DFT results

Within r2SCAN, Pd_Au in A15 Zr3Au (on 1 of 8 sublattice sites) is found to have a N(E) within ~0.4 eV of E_F of 0.970 states/eV per atom.
Fe_Ni in WCo2Ni [P4/mmm] (on 1 of 8 sublattice sites) was studied in r2SCAN (remark: doubtful: the average over energy may be far from the value at the Fermi level itself, and can even change the other way), where its N(E) within ~0.4 eV of E_F equals 0.736 states/eV per atom.